## trigonal GaBAs2 (space group No. 156), (11-20) surface, film 7.3 angstroms in thickness
HSE06 results
calculated band-gap energy: 1.42 eV

## rhombohedral Al6N5As (space group No. 146), Ge incorporated on the As sublattice, site fraction 1/4
HISS results
calculated maximum bandgap in the neighbourhood of the Fermi energy: 2.009 eV
calculated occupied-unoccupied gap: 1.435 eV
total magnetization of the cell: 1 Bohr magnetons
maximum local spin moment: 0.239 Bohr magnetons

## W2Mo3 (space group I4/mmm), (110) surface, 8.9 Å film
MVS results
work function Φ: 4.77 eV

## monoclinic Cd7SSe2Te4 (space group No. 8), Mn incorporated on the Cd sublattice (site 4 of 7), site fraction 1/14
HSE06 results
remark: doubtful: it includes the strain energy of another functional's geometry
substitutional energy: -0.55 eV

## rhombohedral Pt2NiSi4 (space group No. 166), neutral Pt on the Si site (9-fold site), relative to the pure elements, supercell of 28 atoms
r2SCAN results
E_f: 0.33 eV

## hexagonal RhAl3 (space group No. 194), (11-20) surface, film 8.5 angstroms in thickness
PBEsol results
work function Φ: 4.54 eV

## Sr2Pd4As3 (space group I-4m2)
r2SCAN results
lattice constant a: 4.318 angstrom
unit-cell parameter c: 20.10 angstrom
calculated density: 7.317 g cm⁻³
mean NN distance: 2.658 angstrom
min. internuclear distance: 2.423 angstrom

## Ti2ZnGa (space group P4/mmm), neutral Ga-on-Ti antisite, 32-atom cell, from the pure elements
BEEF-vdW results
remark: doubtful: it includes the strain energy of another functional's geometry
E_f: 0.36 eV